- CdZnSSe [Pmm2], +1.6% biaxial strain in the (001) plane, other dimensions held: PBE mean NN distance 2.491 Å, shortest S nearest-neighbour distance 2.428 Å, distance from sulfur to the furthest atom in its first coordination sphere 2.593 Å